lithium cobalt fluoride (Li4CoF7) [F-43m, no. 216]
functional: PET-OMat-S (machine-learned potential)
remark: doubtful: the cell is unstable against strain in DFT
shear modulus (VRH average): 21.00 GPa
Hill Young's modulus EH: 55.28 GPa
c11: 66.93 GPa
c12: 41.85 GPa
c44: 29.65 GPa

Sn5Se2Te3 [R-3m, no. 166], +2.4% axial strain along [0001] at fixed cross-section
functional: LDA (VWN)
computed E_gap: 0.0 eV

scandium indium nitride (ScInN2) [I41/amd, no. 141]
functional: DFT (PBEsol)
lattice constant a: 4.581 angstrom
c: 9.074 angstrom
density ρ: 6.550 g/cm³
average nearest-neighbor distance: 2.227 angstrom
shortest N–neighbor distance in the first coordination shell: 2.206 angstrom
longest N bond length in the first coordination shell: 2.331 angstrom

W3MoS7Se [P3m1, no. 156], -1.5% axial strain along [1-100] at fixed cross-section
functional: DFT (PBE)
computed Eg (direct): 1.654 eV